Simulation summary

Within DFT (r2SCAN), Ba8Pd3Au2 (space group Cmmm) is found to have a width of hyperbolic range of 0.00 eV and a mean interband ε2 from 800 to 2500 nm of 24.
Within DFT (r2SCAN), Mg6CuAg5 (space group Cmmm) is found to have a width of hyperbolic range of 0.00 eV and a mean interband ε2 from 800 to 2500 nm of 13.
Within DFT (r2SCAN), orthorhombic Sc2PdGa3 (space group #69) is found to have a width of hyperbolic range of 0.00 eV and a mean interband ε2 from 800 to 2500 nm of 21.
Within DFT (r2SCAN), Th6AsSe2S3 (space group C2/m) is found to have a width of hyperbolic range of 0.00 eV and a mean interband ε2 from 800 to 2500 nm of 34.
Within DFT (r2SCAN), Pd2NbIn (space group P4/mmm) is found to have a width of hyperbolic range of 0.00 eV and a mean interband ε2 from 800 to 2500 nm of 26.
Within DFT (r2SCAN), rhombohedral MgPt2Zn2Ga2 (space group #166) is found to have a width of hyperbolic range of 0.00 eV and a mean interband ε2 from 800 to 2500 nm of 36.
orthorhombic Sr2NiRhGa4 (space group #38) was studied in DFT (r2SCAN), where its width of hyperbolic range equals 0.00 eV and its mean interband ε2 from 800 to 2500 nm equals 38.
orthorhombic La4Y3In4 (space group #71) was studied in DFT (r2SCAN), where its width of hyperbolic range equals 0.00 eV and its mean interband ε2 from 800 to 2500 nm equals 35.
Zn2Ga6Sn (space group P4/mmm) was studied in DFT (r2SCAN), where its width of hyperbolic range equals 0.00 eV and its mean interband ε2 from 800 to 2500 nm equals 86.
Within DFT (r2SCAN), rhombohedral CaSc2Pd4Ga (space group #166) is found to have a width of hyperbolic range of 0.00 eV and a mean interband ε2 from 800 to 2500 nm of 34.
Within DFT (r2SCAN), hexagonal Mg14CuAl (space group #187) is found to have a width of hyperbolic range of 0.00 eV and a mean interband ε2 from 800 to 2500 nm of 83.
NaSi6 (space group Cmcm) was studied in DFT (r2SCAN), where its width of hyperbolic range equals 0.47 eV and its mean interband ε2 from 800 to 2500 nm equals 13.
Within DFT (r2SCAN), hexagonal SrAg4Al6 (space group #187) is found to have a width of hyperbolic range of 0.00 eV and a mean interband ε2 from 800 to 2500 nm of 56.
orthorhombic TaWMo2 (space group #44) was studied in DFT (r2SCAN), where its width of hyperbolic range equals 0.00 eV and its mean interband ε2 from 800 to 2500 nm equals 34.
Within DFT (r2SCAN), rhombohedral CaLa2Pd9 (space group #166) is found to have a width of hyperbolic range of 0.00 eV and a mean interband ε2 from 800 to 2500 nm of 36.
TiMo5 (space group C2/m) was studied in DFT (r2SCAN), where its width of hyperbolic range equals 0.00 eV and its mean interband ε2 from 800 to 2500 nm equals 54.